Simulation summary

Crystal & Space group & System & Functional & Remark & Q (V_Ti mechanism, equilibrium, Ti-rich, from the most stable site) [eV] & Equilibrium activation energy Q for diffusion via Ti vacancies in the N-rich limit, measured from its lowest-energy site [eV] \\
\hline
Ti$_2$N (dititanium nitride) & P4$_2$/mnm, no. 136 & Ni solute, element-rich limits at μ$_i$ = μ$_i$(pure element) or where a vacancy formation energy reaches zero, other compounds neglected & PBEsol on r2SCAN geometries & the same calculation in r2SCAN missed its lab check & 6.51 & 3.72 \\
TiN & Fm-3m & dissolved Mo, rich limits set by the pure elements or spontaneous vacancies, ignoring other compounds & RPBE on r2SCAN geometries & the same calculation in r2SCAN missed its lab check & 5.56 & 3.79 \\